Calculated properties

## monoclinic hafnium oxide in P2₁/c, Y(Hf)–Liᵢ, charge -1, spin 1/2, about C1 symmetry, nucleus: Hf with 7 O at 2.05 to 2.26 Å, 5.62 Å from the atom with the most spin
HSE06 hybrid DFT results
remark: hardly checked against measurements for such a metal; this charge is never the stable one; the orbital term is left out, and may be large; the isotropic part lacks core polarization
¹⁷⁷Hf principal hyperfine coupling constant (smallest in magnitude): 16.7 MHz
intermediate-magnitude principal value of the ¹⁷⁷Hf hyperfine tensor: 17.8 MHz
¹⁷⁷Hf HFC principal value A_ii (greatest in magnitude): 18.3 MHz

## HZO (HfZrO₄) in Pc, F(O)–Y(Hf), polar orthorhombic phase, Hf and Zr in alternate (001) planes, charge +1, spin 1/2, on the O site with 2 Hf and 1 Zr at a mean 2.11 Å, about C1 symmetry, nucleus: Hf with 7 O at 2.00 to 2.25 Å, 3.13 Å from the atom with the most spin
HSE06 hybrid DFT results
remark: a lower, rearranged state exists; the isotropic part lacks core polarization
¹⁷⁷Hf principal hyperfine coupling constant (smallest in magnitude): -5.55 MHz
intermediate-magnitude principal value of the ¹⁷⁷Hf hyperfine tensor: -5.91 MHz
¹⁷⁷Hf HFC principal value A_ii (greatest in magnitude): -6.24 MHz